Calculated properties

crystal & case & functional & remark & result \\
\hline
hydroxylated α-Al$_{2}$O$_{3}$(0001) surface with 15.3 nm⁻² of bridging OH & reaction O-H* + NbF5 → O-NbF4* + HF (first ligand exchange), 1.37 nm² cell & r2SCAN+rVV10 & this method missed its lab check on barriers; other bonds change too & forward barrier from the adsorbed state 0.68 eV \\
amorphous InGaZnO4 with 6.9 OH per nm² & reaction O-H* + W(NtBu)2(NMe2)2 → O-W(NtBu)2(NMe2)* + HNMe2 (first ligand exchange), 1.16 nm² cell & HSE06-D3(BJ)//r2SCAN+rVV10 & r2SCAN+rVV10 missed its lab check on barriers; crowded by its periodic images; one patch of a glass that a learned potential made & forward barrier from the adsorbed state 0.17 eV; saddle-point energy relative to the reactant asymptote -1.31 eV; ΔE‡_rev (adsorbed products → TS) 0.69 eV \\
amorphous SiO$_{2}$ surface bearing 4.1 OH per square nanometre & etch step (*O)3Si(OH) + HF(g) + NH3(g) → (*O)2SiF(OH) + *OH + NH3(g) (HF breaking the Si-O back bond, with NH3 as the proton's relay), at a site where one Si atom starts bonded to O at 1.59, O at 1.61, O at 1.64, O at 1.65 Å, 1.45 nm² cell & r2SCAN+rVV10 & this method missed its lab check on barriers; one patch of a glass that a learned potential made; one site of one small amorphous model; the surface is metastable, as it has a lower form & activation energy E$_{a}$, referenced to the adsorbed state 0.82 eV; saddle-point energy relative to the separated reactants -1.01 eV; barrier for the reverse step, starting from the adsorbed products 1.20 eV; overall energy barrier, desorption included (largest energy rise from any state to any later state) 0.88 eV \\
H-terminated Si(110) (one H per surface Si atom) & etch step (*Si)(*SiH)2SiF + F(g) → (*SiH)2SiF2 + *Si• (F• breaking the Si-Si back bond), 1.25 nm² cell & r2SCAN+rVV10 & this method missed its lab check on barriers; for an etchant aimed at that atom, though a free one may go elsewhere; no saddle was found; semilocal DFT tends to lower or remove radicals' barriers & barrier height above the first point on the reaction path 0.00 eV \\
Nb$_{2}$O$_{5}$ in non-crystalline form & reaction Nb-O + H2 → Nb-H + H-O of one molecule with one Nb-O bond, at one 3.99 Å bond picked for a low transition state, with the attacked Nb bonded to 6 O, and the leaving O to 2 Nb at angles of 55° and 167° to the bond & r2SCAN on r2SCAN+rVV10 geometries & barely checked against measurements; a learned potential made the glass; other bonds change too; probably about 0.2 eV too low, to judge by coupled cluster on molecules; the search is unsure in glasses with a metal; reducing the cations instead may be far more favourable; the attacked bond doesn't fully break & ΔE‡ relative to the molecule's lowest minimum beside the bond 0.68 eV \\
H-terminated Ge(111) (one H per surface Ge atom) & etch step (*Ge)GeH2F → *GeH + GeHF(g) (GeHF leaving), 1.25 nm² cell & rev-vdW-DF2//r2SCAN+rVV10 & r2SCAN+rVV10 missed its lab check on barriers & reaction barrier height 1.46 eV; overall activation energy (maximum energy rise from any state to any later state, desorption included) 1.52 eV \\
otherwise hydrogen-covered silicon (111) surface & reaction I* + H* → HI(g) (recombinative desorption) at two neighbouring top atoms (Si-I and Ge-H), 1.15 nm² cell & HSE06-D3(BJ)//r2SCAN+rVV10 & r2SCAN+rVV10 missed its lab check on barriers; no saddle was found & forward activation energy 3.18 eV \\
amorphous Si$_{3}$N$_{4}$ functionalized with NH$_{2}$ (4.3/nm²) and NH (4.3/nm²) & etch step (*N)3SiF + HF(g) + HF(g) → (*N)2SiF2 + *NH + HF(g) (HF breaking the Si-N back bond, with a second HF as the proton's relay), at the Si that starts bonded to F at 1.60, N at 1.73, N at 1.76 and N at 1.78 Å, whose 1.78 Å bond breaks, 1.16 nm² cell & RPBE//r2SCAN+rVV10 & r2SCAN+rVV10 missed its lab check on barriers; a higher saddle may lie on the way; a proton is already shared or passed in the adsorbed state; its edge-sharing tetrahedra may be unusually reactive; one patch of a glass that a learned potential made; one site of one small amorphous model; the surface is metastable, as it has a lower form & forward barrier from the adsorbed state 0.92 eV \\
Ta$_{3}$N$_{5}$ in non-crystalline form & reaction Ta-N + NH3 → Ta-NH2 + H-N of one molecule with one Ta-N bond, at the bond with the lowest transition state found & PBE0-D3(BJ) on r2SCAN+rVV10 geometries & barely checked against measurements; a learned potential made the glass; probably about 0.2 eV too low, to judge by coupled cluster on molecules; the search is unsure in glasses with a metal; the molecule may have easier ways to react; the attacked bond doesn't fully break; includes the molecule's move from another atom, where it may react more easily & ΔE‡ relative to the molecule's lowest minimum beside the bond 0.57 eV \\
H-saturated diamond(111) & reaction NH2(g) + H* → NH3(g) (abstraction by a radical) at a surface C atom, 0.88 nm² cell & RPBE//r2SCAN+rVV10 & r2SCAN+rVV10 missed its lab check on barriers & E$_{a}$ (relative to the adsorbed state) 0.16 eV; ΔE$_{TS}$ with reactants at infinite separation as reference 0.17 eV; ΔE‡_rev (adsorbed products) 0.68 eV; overall activation energy, largest rise from any state to a later one, with desorption included 0.17 eV \\
1L h-BN & reaction H2O → OH* + H* (dissociative adsorption), 1.35 nm² cell & RPBE//r2SCAN+rVV10 & r2SCAN+rVV10 missed its lab check on barriers & forward barrier from the adsorbed state 1.69 eV; saddle-point energy relative to the reactant asymptote 1.72 eV; barrier ΔE‡ to the back reaction 0.30 eV; overall barrier E$_{b}$ (biggest climb from any state to a downstream state in the energy diagram) 1.72 eV \\
clean (111) surface of Rh & reaction SiCl4 → SiCl3* + Cl* (dissociative adsorption), 0.99 nm² cell & RPBE//r2SCAN+rVV10 & r2SCAN+rVV10 missed its lab check on barriers; its electronic state is in doubt; r2SCAN+rVV10's magnetism here may be an artefact & E$_{a}$ (relative to the adsorbed state) 0.57 eV; ΔE$_{TS}$ with reactants at infinite separation as reference 1.27 eV; ΔE‡_rev 1.82 eV; max(E$_{j}$ − E$_{i}$) over all states i and later states j of the reaction path 1.27 eV \\
otherwise clean AlN(10-10) surface & reaction H2O(g) + H* → OH* + H2(g) (exchange with a surface group; the molecule's H atom bonds to the surface group's H atom, and the rest of the molecule stays on the surface) at a surface Al atom, 1.23 nm² cell & r2SCAN+rVV10 & not checked against measurements & E$_{a}$ (relative to the adsorbed state) 0.56 eV; ΔE$_{TS}$ with reactants at infinite separation as reference -1.03 eV; ΔE‡_rev (adsorbed products) 0.45 eV \\
SnF$_{4}$ (001) surface & ligand transfer F* + Hhfac → hfac* + HF, which hands hfac to a top Sn atom (originally bonded to 6 F), 1.65 nm² cell & r2SCAN+rVV10 & this method missed its lab check on barriers; a higher saddle may lie on the way & activation energy E$_{a}$, referenced to the adsorbed state 0.58 eV; saddle-point energy relative to the separated reactants -0.14 eV; barrier for the reverse step, starting from the adsorbed products 0.00 eV \\
clean (110) surface of Cu & reaction Ti(NMe2)4 → Ti(NMe2)3* + NMe2* (dissociative adsorption), 1.08 nm² cell & r2SCAN+rVV10 & this method missed its lab check on barriers; a structure isn't fully relaxed; crowded by its periodic images & E$_{a}$ (relative to the adsorbed state) 0.74 eV; ΔE$_{TS}$ with reactants at infinite separation as reference -1.61 eV; ΔE‡_rev 0.67 eV; max(E$_{j}$ − E$_{i}$) over all states i and later states j of the reaction path 0.74 eV \\
uncovered InP(110) surface & reaction MeOH → OMe* + H* (dissociative adsorption), 1.47 nm² cell & ωB97M-V//r2SCAN+rVV10 & r2SCAN+rVV10 missed its lab check on barriers & E$_{a}$ (relative to the adsorbed state) 1.67 eV; ΔE$_{TS}$ with reactants at infinite separation as reference 0.65 eV; ΔE‡_rev 1.12 eV \\
amorphous Zr2Al2O7 & reaction Zr-O + NH3 → Zr-NH2 + H-O of one molecule with one Zr-O bond, at one 2.17 Å bond picked as typical, with the attacked Zr bonded to 7 O, and the leaving O to 1 Al and 2 Zr at angles of 97° and 107° to the bond & rev-vdW-DF2 on r2SCAN+rVV10 geometries & barely checked against measurements; a learned potential made the glass; other bonds change too; probably about 0.2 eV too low, to judge by coupled cluster on molecules; the search is unsure in glasses with a metal; includes the molecule's move from another atom, where it may react more easily; the attacked bond doesn't fully break & ΔE‡ relative to the molecule's lowest minimum beside the bond 2.04 eV \\
unpassivated GaAs(110) surface & etch step *GaCl2 + HCl(g) → *GaCl2-Cl + H (on 1 As), where Cl is shared with Ga (HCl splitting its H-Cl bond; once the site has reacted with 2 HCl), 1.35 nm² cell & RPBE//r2SCAN+rVV10 & not checked against measurements; the molecule first splits at other atoms & ΔE‡ from an intermediate 0.88 eV; saddle-point energy relative to the separated-reactant asymptote 0.49 eV; E$_{a}$,rev (from an intermediate) 1.36 eV \\
MgF$_{2}$ (110) surface & ligand transfer F* + AlCl2(CH3) → Cl* + AlFCl(CH3), which hands Cl to a top Mg atom (originally bonded to 5 F), 1.58 nm² cell & RPBE//r2SCAN+rVV10 & r2SCAN+rVV10 missed its lab check on barriers; no saddle was found; the ligand ends on another atom & activation energy E$_{a}$, referenced to the adsorbed state 1.10 eV \\
hydroxylated (111) surface of bixbyite-type In$_{2}$O$_{3}$, bearing 3.4 bridging OH groups per square nanometre & reaction O-GaEt2* + H2O → O-GaEt(OH)* + C2H6 (co-reactant's ligand exchange; following O-H* + GaEt3 → O-GaEt2* + C2H6; the grafted Ga is bonded to one O and one OH of the surface), 1.78 nm² cell & r2SCAN+rVV10 & this method missed its lab check on barriers; a higher saddle may lie on the way; the barrier may be largely the molecule's release from another site & E$_{a}$ (relative to the adsorbed state) 1.30 eV; ΔE$_{TS}$ with reactants at infinite separation as reference 0.14 eV; ΔE‡_rev (adsorbed products) 1.34 eV \\
amorphous Ta2O5 with 4.7 OH per nm² & reaction O-H* + O-Hf(C5H5)(NMe2)2* → (O)2Hf(C5H5)(NMe2)* + HNMe2 (later ligand exchange; following O-H* + HfCp(NMe2)3 → O-Hf(C5H5)(NMe2)2* + HNMe2; the grafted Hf is bonded to one O of the surface), 1.27 nm² cell & HSE06-D3(BJ)//r2SCAN+rVV10 & r2SCAN+rVV10 missed its lab check on barriers; a lower path may exist; one patch of a glass that a learned potential made; the starting surface has a lower form & activation energy E$_{a}$ 0.10 eV; ΔE‡_rev (adsorbed products → TS) 0.80 eV; overall activation energy (maximum energy increase from any state to any later state, including desorption) 1.04 eV \\
fluorinated anatase TiO$_{2}$(101) with 5.2 terminal and 5.2 bridging F per nm² & etch step *TiF + HCl(g) → *TiF-Cl + H (on 1 O), where Cl is shared with Ti (HCl splitting its H-Cl bond), at a site with one Ti that starts bonded to O at 1.86, O at 1.93, O at 1.93, O at 1.96, O at 2.00 and F at 1.98 Å, 1.16 nm² cell & HSE06-D3(BJ)//r2SCAN+rVV10 & not checked against measurements; a lower path may exist & forward barrier from the adsorbed state 2.24 eV; saddle-point energy relative to the separated-reactant asymptote 2.01 eV; backward activation energy E$_{a}$,b 0.82 eV; overall forward barrier (maximum energy rise between any two states in reaction order) 2.24 eV \\
fluorinated wurtzite ZnO (10-10) surface with an F coverage of 11.9 nm⁻² & ligand transfer F* + TiBr4 → Br* + TiFBr3, which hands Br to a top Zn atom (originally bonded to 4 F and 1 O), 1.34 nm² cell & r2SCAN+rVV10 & this method missed its lab check on barriers; a higher saddle may lie on the way; a ligand has nearly transferred in the adsorbed state; a lower path may exist; the barrier may be largely the molecule's release from another site; the surface is metastable, as it has a lower form & activation energy E$_{a}$, referenced to the adsorbed state 1.01 eV; overall energy barrier, desorption included (largest energy rise from any state to any later state) 1.01 eV \\
clean (2×2)-reconstructed InN(000-1) with indium adatoms & reaction SiH4(g) → SiH3* + H* (dissociative adsorption; SiH3 goes to the N rest atom and H to the In adatom) at an adatom and the nearest rest atom (bare In and bare N), 1.30 nm² cell & HSE06-D3(BJ)//r2SCAN+rVV10 & r2SCAN+rVV10 missed its lab check on barriers & E$_{a}$ (relative to the adsorbed state) 0.01 eV; ΔE$_{TS}$ with reactants at infinite separation as reference -0.99 eV; ΔE‡_rev 2.63 eV; max(E$_{j}$ − E$_{i}$) over all states i and later states j of the reaction path 0.01 eV \\